First-principles data

When the reaction cyclo[C(CH2CH3)CH(O)CHCHCHCH]* → PhEt* + O* on Ru(10-15) (PhEt: ethylbenzene) is calculated with harmonic transition-state theory on RPBE//rev-vdW-DF2, the log10 k_fwd (s⁻¹) at 200 °C is 12.6, the log10 k_fwd (s⁻¹) at 300 °C is 12.8, the log10 k_fwd (s⁻¹) at 400 °C is 12.9 and the log10(k_rev/s⁻¹) at 300 °C, per site at unit coverages is -3.5.